First-principles data

ωB97M-V//ωB97X-D3(BJ) predicts that the gas-phase dissociative ionization e⁻ + NEtMe2 → CH3N(CH2)CH2CH3⁺ + H + 2 e⁻ (parent molecule: ethyldimethylamine) has a thermochemical threshold at 0 K of 9.26 eV.

r²SCAN-D4//ωB97X-D3(BJ) gives the gas-phase dissociative ionization e⁻ + Ru(dmbd) → Ru + dmbd⁺ + 2 e⁻ (dmbd: 2,3-dimethylbutadiene) (remark: not checked against measurements; an atom's spin-orbit lowering may be too small) a thermochemical threshold at 0 K of 10.70 eV.

PBE0-D3(BJ)//ωB97X-D3(BJ) predicts that the gas-phase dissociative ionization e⁻ + c-C5H10 → C5H9⁺ (SMILES [CH]1CCCC1) + H + 2 e⁻ (parent molecule: cyclopentane) has a thermochemical threshold at 0 K of 11.01 eV.

CCSD(T)//ωB97X-D3(BJ) predicts that the gas-phase ion-pair formation e⁻ + Rh(OMe)3 → Rh(OMe)2⁻ (rearranged) + OCH3⁺ (rearranged) + e⁻ (remark: not checked against measurements) has a thermochemical threshold at 0 K of 7.80 eV.

B2GP-PLYP-D3(BJ)//ωB97X-D3(BJ) predicts that the gas-phase dissociative electron attachment e⁻ + IrCp(C4H6) → IrCp⁻ + 1,3-C4H6 (ligand: butadiene) (remark: not checked against measurements) has a thermochemical threshold at 0 K of 3.88 eV.

PBE0-D3(BJ)//ωB97X-D3(BJ) gives electron-impact ion-pair formation from gas-phase CBrI2 giving CI2⁺ and Br⁻ (remark: not checked against measurements) a thermochemical threshold at 0 K of 7.41 eV.

CCSD(T)//ωB97X-D3(BJ) predicts that Cl⁻ production by DEA to gas-phase SbClBr2 with SbBr2 as the neutral fragment (remark: not checked against measurements) has a thermochemical threshold at 0 K of -0.25 eV.

r²SCAN-D4//ωB97X-D3(BJ) gives the gas-phase ion-pair formation e⁻ + Ta(SiMe3)Cl4 → TaCl4⁻ + SiMe3⁺ + e⁻ (remark: not checked against measurements; a ground state's spin is unsure) a thermochemical threshold at 0 K of 6.59 eV.

ωB97M-V//ωB97X-D3(BJ) gives the gas-phase dissociative ionization e⁻ + Co(CO)(NO) → Co(NO)⁺ + CO + 2 e⁻ (remark: not checked against measurements; unsure, as CCSD(T) disagrees; spin-contaminated) a thermochemical threshold at 0 K of 8.73 eV.

r²SCAN-D4//ωB97X-D3(BJ) gives H⁻ production by DEA to gas-phase NH2Br with NHBr as the neutral fragment (remark: not checked against measurements) a thermochemical threshold at 0 K of 3.04 eV.

ωB97M-V//ωB97X-D3(BJ) predicts that the gas-phase dissociative ionization e⁻ + Al(CF3)2 → Al(CF3)⁺ + CF3 + 2 e⁻ (remark: not checked against measurements) has a thermochemical threshold at 0 K of 10.15 eV.

ωB97M-V//ωB97X-D3(BJ) predicts that the gas-phase ion-pair formation e⁻ + RhF2(NH2) → RhF(NH2)⁺ + F⁻ + e⁻ (remark: not checked against measurements; a ground state's spin is unsure) has a thermochemical threshold at 0 K of 9.24 eV.

ωB97M-V//ωB97X-D3(BJ) gives the gas-phase dissociative electron attachment e⁻ + ZnEt(NiPr2) → ZnEt + NiPr2⁻ (remark: not checked against measurements) a thermochemical threshold at 0 K of 2.33 eV.

ωB97M-V//ωB97X-D3(BJ) gives the gas-phase dissociative ionization e⁻ + SiMe2(NHMe) → SiMe2 + NHMe⁺ (rearranged) + 2 e⁻ (remark: not checked against measurements) a thermochemical threshold at 0 K of 8.97 eV.

B2GP-PLYP-D3(BJ)//ωB97X-D3(BJ) predicts that the gas-phase ion-pair formation e⁻ + GeCl3(OiPr) → GeCl3⁻ + OiPr⁺ (rearranged) + e⁻ (remark: not checked against measurements) has a thermochemical threshold at 0 K of 5.61 eV.

B2GP-PLYP-D3(BJ)//ωB97X-D3(BJ) gives the gas-phase dissociative electron attachment e⁻ + AlMeF2 → AlF2 + CH3⁻ (remark: not checked against measurements) a thermochemical threshold at 0 K of 3.60 eV.

r²SCAN-D4//ωB97X-D3(BJ) predicts that H⁻ production by DEA to gas-phase InH2I with InHI as the neutral fragment (remark: not checked against measurements) has a thermochemical threshold at 0 K of 2.07 eV.

B2GP-PLYP-D3(BJ)//ωB97X-D3(BJ) gives the gas-phase reaction e + NiF3 → NiF2 + F⁺ + 2e (remark: not checked against measurements; an electronic state is unsure) a thermochemical threshold at 0 K of 18.96 eV.

PBE0-D3(BJ)//ωB97X-D3(BJ) gives F atom elimination from TaF3Cl2 upon gas-phase electron capture to leave the TaF2Cl2⁻ anion (remark: not checked against measurements) a thermochemical threshold at 0 K of 3.80 eV.

ωB97M-V//ωB97X-D3(BJ) predicts that the fragmentation of gaseous Si(SiH3)3 into Si(SiH3)2 and SiH3⁻ upon electron capture (remark: not checked against measurements) has a thermochemical threshold at 0 K of 1.09 eV.

r²SCAN-D4//ωB97X-D3(BJ) predicts that the gas-phase ion-pair formation e⁻ + MgH(vinyl) → Mg(vinyl)⁺ + H⁻ + e⁻ (remark: not checked against measurements) has a thermochemical threshold at 0 K of 8.95 eV.

ωB97M-V//ωB97X-D3(BJ) gives the gas-phase dissociative electron attachment e⁻ + SnCl4(SMe2) → SnCl4⁻ + Me2S (remark: not checked against measurements) a thermochemical threshold at 0 K of -1.95 eV.

B2GP-PLYP-D3(BJ)//ωB97X-D3(BJ) gives the gas-phase electron-impact dissociative ionization e + LuCl3 → LuCl2⁺ + Cl + 2e (remark: not checked against measurements) a thermochemical threshold at 0 K of 12.14 eV.

CCSD(T)//ωB97X-D3(BJ) gives electron-impact ion-pair formation from gas-phase FeCl(CO) giving Fe(CO)⁺ and Cl⁻ (remark: not checked against measurements) a thermochemical threshold at 0 K of 8.10 eV.